Within DFT (LDA), CaMgF$_4$ (P4/mmm, tetragonal) is found to have a reciprocal of the direction-averaged inverse hole effective mass of 1.916 mₑ. Within DFT (PBEsol), TaNb3Ni16Al4 (P-43m) (remark: doubtful: the cell and its end members may not have kept one structure) is found to have an enthalpy of mixing ΔH$_{mix}$ from the F-43m end members NbNi$_4$Al and TaNi$_4$Al of -0.239 meV atom⁻¹. As measured, SrO2 (I4/mmm) has a formation enthalpy of -630.9 kJ/mol (298 K). SrO$_2$ (Immm, orthorhombic) was studied in hybrid DFT (HSE06), where its formation energy per atom equals -1.92 eV per atom. A neutral Ag vacancy in Ba8AuAg3 (R-3m) (24-atom cell, from the pure elements) was studied in DFT (r2SCAN), where its E$_{form}$ equals 0.38 eV. Fe$_5$Co$_2$Ni$_5$ (C2/m, monoclinic) was studied in DFT (PBEsol), where its mean Co–neighbor distance (12 nearest neighbors) equals 2.467 Å. Ba$_2$CaB$_2$Se$_2$S$_4$ (P-1, triclinic) was studied in DFT (PBEsol), where its m$_e$* equals 0.87 mₑ. Ta-site Rh (Rh$_{\mathrm{Ta}}$) in Ta$_2$O$_5$ (Cmmm, orthorhombic) (1 out of 12) was studied in DFT (PBEsol), where its energy of substitution equals 8.99 eV. Within DFT (PBEsol), YbTaO$_4$ (P2/c, monoclinic) (remark: 4f levels left out) is found to have a calculated minimum direct band gap of 4.314 eV. Within r2SCAN+rVV10, a neutral native Sn interstitial (Sn$_{\mathrm{i}}$) in TiSnPt$_2$S$_8$ (P3m1, trigonal) (36 atoms/cell) is found to have a maximum host-atom displacement of 0.555 Å. The (001) surface of Zr2TaGe6 (C222) (6.9 Å film) was studied in r2SCAN+rVV10, where its electronic DOS in a window of about ±0.2 eV centered on the Fermi energy equals 0.650 states/eV per atom. A (010) surface slab of ScBiS$_2$ (~7 Å slab cut parallel to {11-20} of the hexagonal parent structure, with La occupying the outermost Sc sites) was studied in hybrid DFT (HSE06) (remark: doubtful: the cells may differ in a second way, such as a distortion that only some of them made, so their differences needn't come from the stated change), where its calculated bandgap equals 0.40 eV. A neutral Sb-site vacancy (V$_{\mathrm{Sb}}$) (next to 4 Al) in In$_3$Al$_3$As$_4$Sb$_2$ (Cm, monoclinic) (36 atoms/cell) was studied in revTPSS, where its calculated widest gap in the density of states around E$_F$ equals 0.274 eV and its calculated highest occupied to lowest unoccupied eigenvalue gap equals 0.000 eV. ordered Ta$_{0.5}$Nb$_{0.5}$WS$_4$ (P-6m2, hexagonal) was studied in DFT (r2SCAN), where its electronic DOS in a window of about ±0.4 eV centered on the Fermi energy equals 0.346 states/eV per atom. Within AM05, a NbW$_4$Mo$_5$(101) slab (P4/mmm, tetragonal) (9.3 Å slab) is found to have a WF of 3.39 eV. a Ga$_3$N$_2$P(100) slab (Imm2, orthorhombic) (8.5 Å slab) was studied in hybrid DFT (HSE06), where its nearest-neighbor distance averaged over all atoms equals 1.983 Å, its slab thickness d between the centres of the outermost atoms equals 7.806 Å and its shortest nearest-neighbor distance equals 1.856 Å. Au$_2$CuGa$_2$ (Fmm2, orthorhombic) was studied in DFT (PBEsol) (remark: doubtful: it relaxed to a cell whose proportions differ from the given one's by over 8%), where its average volume per atom equals 15.7 Å³/atom.